Simulation summary

With r²SCAN, we obtain for KHo(CO₃)₂ (C2/c, #15) (remark: 4f levels left out) a band gap pressure coefficient of 39.2 meV/GPa, a computed ∂Eg/∂(ln V) of -2.37 eV, a computed change in the smallest direct energy gap per unit volumetric strain of -2.37 eV and a hydrostatic bulk modulus of 60.5 GPa.
Calculations on C₄H₁₀I₃NOPb (P2₁2₁2₁, #19) with r²SCAN+rVV10 yield a band gap pressure coefficient of -77.2 meV/GPa, a computed ∂Eg/∂(ln V) of 0.95 eV, a computed change in the smallest direct energy gap per unit volumetric strain of 0.14 eV and a hydrostatic bulk modulus of 12.3 GPa.
Calculations on Rb₃K₂InBr₆ (C2/m, #12) with r²SCAN+rVV10 yield a band gap pressure coefficient of -83.5 meV/GPa, a computed ∂Eg/∂(ln V) of 1.44 eV, a computed change in the smallest direct energy gap per unit volumetric strain of 1.38 eV and a hydrostatic bulk modulus of 17.2 GPa.
With r²SCAN+rVV10, we obtain for Li₃VO₄·8H₂O (P1, #1) a band gap pressure coefficient of 15.7 meV/GPa, a computed ∂Eg/∂(ln V) of -0.67 eV, a computed change in the smallest direct energy gap per unit volumetric strain of -0.66 eV and a hydrostatic bulk modulus of 42.7 GPa.
With r²SCAN+rVV10, we obtain for C₃₂H₂₈MnO₁₀ (P1̄, #2) a band gap pressure coefficient of -269 meV/GPa, a computed ∂Eg/∂(ln V) of 3.87 eV, a computed change in the smallest direct energy gap per unit volumetric strain of 3.87 eV, a fractional change in magnetic moment per fractional change in volume of -0.01 and a hydrostatic bulk modulus of 14.4 GPa.
Calculations on Pr2Mn3Sb4S12 (P-1) with r²SCAN (remark: 4f levels left out; 4f moments left out) yield a band gap pressure coefficient of -106 meV/GPa, a computed ∂Eg/∂(ln V) of 4.26 eV, a computed change in the smallest direct energy gap per unit volumetric strain of 3.90 eV, a fractional change in magnetic moment per fractional change in volume of 0.10 and a hydrostatic bulk modulus of 40.1 GPa.
With r²SCAN+rVV10, we obtain for MgCdSe2 (P3m1) a band gap pressure coefficient of 55.4 meV/GPa, a computed ∂Eg/∂(ln V) of -2.88 eV, a computed change in the smallest direct energy gap per unit volumetric strain of -2.88 eV and a hydrostatic bulk modulus of 52.0 GPa.
With r²SCAN, we obtain for SrMnSn (P4/nmm, #129) a band gap pressure coefficient of -25.3 meV/GPa, a computed ∂Eg/∂(ln V) of 1.07 eV, a computed change in the smallest direct energy gap per unit volumetric strain of 1.01 eV, a fractional change in magnetic moment per fractional change in volume of 0.21 and a hydrostatic bulk modulus of 42.3 GPa.
Calculations on mullite-type SmMn₂O₅ with r²SCAN+U (remark: 4f levels left out; 4f moments left out) yield a band gap pressure coefficient of 5.5 meV/GPa, a computed ∂Eg/∂(ln V) of -0.93 eV, a computed change in the smallest direct energy gap per unit volumetric strain of -0.91 eV, a fractional change in magnetic moment per fractional change in volume of 0.31 and a hydrostatic bulk modulus of 168 GPa.
With r²SCAN, we obtain for Ca₅Si₂N₆ (C2/c, #15) a band gap pressure coefficient of 48.0 meV/GPa, a computed ∂Eg/∂(ln V) of -4.99 eV and a hydrostatic bulk modulus of 104 GPa.
With r²SCAN+rVV10, we obtain for Ba₃TeSe₂ (Immm, #71) a band gap pressure coefficient of -49.3 meV/GPa, a computed ∂Eg/∂(ln V) of 1.84 eV and a hydrostatic bulk modulus of 37.3 GPa.
With r²SCAN, we obtain for CuIrS₂ (R3̄m, #166) a band gap pressure coefficient of 2.6 meV/GPa, a computed ∂Eg/∂(ln V) of -0.31 eV, a computed change in the smallest direct energy gap per unit volumetric strain of 0.46 eV and a hydrostatic bulk modulus of 118 GPa.
Calculations on SrAs2O4 (C2) with r²SCAN+rVV10 yield a band gap pressure coefficient of -78.7 meV/GPa, a computed ∂Eg/∂(ln V) of 1.36 eV, a computed change in the smallest direct energy gap per unit volumetric strain of 0.88 eV and a hydrostatic bulk modulus of 17.2 GPa.
With r²SCAN, we obtain for BaSnB12 (Fm-3m) a band gap pressure coefficient of -17.4 meV/GPa, a computed ∂Eg/∂(ln V) of 2.67 eV, a computed change in the smallest direct energy gap per unit volumetric strain of 2.67 eV and a hydrostatic bulk modulus of 153 GPa.
With r²SCAN+rVV10, we obtain for C₁₂H₁₅N₃O (P1̄, #2) a band gap pressure coefficient of -88.0 meV/GPa, a computed ∂Eg/∂(ln V) of 1.05 eV, a computed change in the smallest direct energy gap per unit volumetric strain of 1.11 eV and a hydrostatic bulk modulus of 11.9 GPa.
With r²SCAN+U, we obtain for ZnScMo₃O₈ (Cc, #9) a band gap pressure coefficient of -2.2 meV/GPa, a computed ∂Eg/∂(ln V) of 0.33 eV, a computed change in the smallest direct energy gap per unit volumetric strain of 0.27 eV, a fractional change in magnetic moment per fractional change in volume of 0.45 and a hydrostatic bulk modulus of 148 GPa.
With r²SCAN, we obtain for MgCdSnO4 (Imma) a band gap pressure coefficient of 32.1 meV/GPa, a computed ∂Eg/∂(ln V) of -4.53 eV, a computed change in the smallest direct energy gap per unit volumetric strain of -4.69 eV and a hydrostatic bulk modulus of 141 GPa.
With r²SCAN+U, we obtain for Ca2ZrMoO6 (P-1) a band gap pressure coefficient of -4.0 meV/GPa, a computed ∂Eg/∂(ln V) of 0.68 eV, a computed change in the smallest direct energy gap per unit volumetric strain of 0.43 eV, a fractional change in magnetic moment per fractional change in volume of 0.23 and a hydrostatic bulk modulus of 171 GPa.
With r²SCAN, we obtain for CaZrTeO₆ (P3̄1c, #163) a band gap pressure coefficient of 42.0 meV/GPa, a computed ∂Eg/∂(ln V) of -3.79 eV, a computed change in the smallest direct energy gap per unit volumetric strain of -3.28 eV and a hydrostatic bulk modulus of 90.2 GPa.
With r²SCAN+rVV10, we obtain for C₂₀H₂₀Cl₂N₄PtS₄ (P1̄, #2) a band gap pressure coefficient of -170 meV/GPa, a computed ∂Eg/∂(ln V) of 1.92 eV, a computed change in the smallest direct energy gap per unit volumetric strain of 2.20 eV and a hydrostatic bulk modulus of 11.3 GPa.
With r²SCAN, we obtain for bonattite (CuSO₄·3H₂O) a band gap pressure coefficient of -6.7 meV/GPa, a computed ∂Eg/∂(ln V) of 0.29 eV, a computed change in the smallest direct energy gap per unit volumetric strain of 0.26 eV, a fractional change in magnetic moment per fractional change in volume of 0.02 and a hydrostatic bulk modulus of 43.0 GPa.
Calculations on C₄H₄O₄Pb (P2₁/c, #14) with r²SCAN+rVV10 yield a band gap pressure coefficient of -98.1 meV/GPa, a computed ∂Eg/∂(ln V) of 2.41 eV, a computed change in the smallest direct energy gap per unit volumetric strain of 2.82 eV and a hydrostatic bulk modulus of 24.6 GPa.
Calculations on Sr₃Te₄O₁₁ (P1̄, #2) with r²SCAN yield a band gap pressure coefficient of -30.0 meV/GPa, a computed ∂Eg/∂(ln V) of 1.15 eV, a computed change in the smallest direct energy gap per unit volumetric strain of 0.69 eV and a hydrostatic bulk modulus of 38.4 GPa.
Calculations on Tl₂PbOsO₆ (R3̄, #148) with r²SCAN yield a band gap pressure coefficient of -85.9 meV/GPa, a computed ∂Eg/∂(ln V) of 5.42 eV, a computed change in the smallest direct energy gap per unit volumetric strain of 4.41 eV and a hydrostatic bulk modulus of 63.1 GPa.
Calculations on AlAsTe (P2₁3, #198) with r²SCAN yield a band gap pressure coefficient of -18.1 meV/GPa, a computed ∂Eg/∂(ln V) of 1.22 eV, a computed change in the smallest direct energy gap per unit volumetric strain of 2.13 eV and a hydrostatic bulk modulus of 67.8 GPa.
With r²SCAN, we obtain for Ba₃MgTiWO₉ (P6₃mc, #186) a band gap pressure coefficient of -4.0 meV/GPa, a computed ∂Eg/∂(ln V) of 0.48 eV, a computed change in the smallest direct energy gap per unit volumetric strain of 0.48 eV and a hydrostatic bulk modulus of 120 GPa.
With r²SCAN+rVV10, we obtain for Ba₂GeO₂Te₂ (P2₁/m, #11) a band gap pressure coefficient of -109 meV/GPa, a computed ∂Eg/∂(ln V) of 4.39 eV, a computed change in the smallest direct energy gap per unit volumetric strain of 4.34 eV and a hydrostatic bulk modulus of 40.2 GPa.
With r²SCAN+rVV10, we obtain for SnP2Se3S3 (R3) a band gap pressure coefficient of 33.1 meV/GPa, a computed ∂Eg/∂(ln V) of -0.66 eV, a computed change in the smallest direct energy gap per unit volumetric strain of 0.14 eV and a hydrostatic bulk modulus of 20.0 GPa.
With r²SCAN, we obtain for SiS₂ (I2₁2₁2₁, #24) a band gap pressure coefficient of -87.5 meV/GPa, a computed ∂Eg/∂(ln V) of 2.69 eV, a computed change in the smallest direct energy gap per unit volumetric strain of 2.63 eV and a hydrostatic bulk modulus of 30.8 GPa.
Calculations on CaZnP₂O₇ (P2₁/c, #14) with r²SCAN yield a band gap pressure coefficient of 41.3 meV/GPa, a computed ∂Eg/∂(ln V) of -3.00 eV, a computed change in the smallest direct energy gap per unit volumetric strain of -3.00 eV and a hydrostatic bulk modulus of 72.7 GPa.
Calculations on BaYAgSe2S (Cmcm) with r²SCAN+rVV10 yield a band gap pressure coefficient of -36.9 meV/GPa, a computed ∂Eg/∂(ln V) of 2.01 eV, a computed change in the smallest direct energy gap per unit volumetric strain of 0.58 eV and a hydrostatic bulk modulus of 54.4 GPa.
Calculations on AgBSe2 (P-1) with r²SCAN+rVV10 yield a band gap pressure coefficient of -258 meV/GPa, a computed ∂Eg/∂(ln V) of 4.74 eV, a computed change in the smallest direct energy gap per unit volumetric strain of 3.88 eV and a hydrostatic bulk modulus of 18.4 GPa.